Computed values

monoclinic In2GaB2AlAs6 (space group Cm)
functional: LDA
formation energy: -0.05 eV per atom

monoclinic AlGa2P3O12 (space group C2)
functional: PBE
mixing energy relative to GaPO4 and AlPO4 in the P3121 structure: 0.478 meV per atom

Al2NP (space group P3m1), (11-20) surface, 3.5 Å film
functional: HSE06
calculated energy band gap: 3.57 eV

In4GaSb5 (space group R3m), neutral Sb interstitial, 30-atom cell
functional: PBEsol
density of states N(E) averaged over approximately E_F ± 0.4 eV: 0.109 states/eV per atom

trigonal Ba2TiNbS6 (space group P-3m1), (10-10) surface plane, 17.3 Å film
functional: MACE-MPA-0 (machine-learned potential)
surface formation energy: 0.24 J/m²

orthorhombic Al6P5As (space group Pmm2), H(i)^0, 24-atom cell, from the pure elements
functional: LDA
remark: doubtful: it includes the strain energy of another functional's geometry
formation energy E_f: 1.52 eV

TiPtSi (space group Pnma)
functional: PBEsol
formation energy: -1.08 eV per atom

monoclinic Sn2PbSi5 (space group Cm), In(Pb), 1 in 4
functional: PBE
density of states N(E) averaged over approximately E_F ± 0.4 eV: 0.151 states/eV per atom

rhombohedral In2CTe (space group R3m), (11-20) surface plane, 8.0 Å film
functional: PBE
calculated smallest direct gap: 0.713 eV

Zn5S3SeTe (space group Imm2), (100) surface, 7.9 Å film
functional: LDA
remark: doubtful: it includes the strain energy of another functional's geometry
surface formation energy: 0.52 J/m²

HfTiGe2Si2 (space group C2), (100) surface, 4.4 Å film
functional: PBE
remark: doubtful
density of states N(E) averaged over approximately E_F ± 0.2 eV: 0.660 states/eV per atom

monoclinic NiCu5 (space group C2/m), (100) surface plane, 6.1 Å film
functional: r2SCAN
surface formation energy: 1.61 J/m²